Simulation summary

formula  method  remark  adiabatic electron affinity EA_ad [eV]
gaseous C5H5 (SMILES [C]1=CCC=C1)  ωB97M-V//ωB97X-D3(BJ)  not checked against measurements  1.15